## ordered W₀.₄Mo₀.₆S₁.₈Se₀.₂, free-standing 2D crystal
GFN1-xTB (tight binding) results
theoretical widest gap near the Fermi level: 1.610 eV
theoretical gap between filled and empty levels: 1.610 eV

## La₄Sb₃Bi [I4/mmm, #139]
MGGAC results
remark: doubtful: the average over energy may be far from the value at the Fermi level itself, and can even change the other way
density of states within about 0.4 eV of the Fermi level: 0.092 states/eV per atom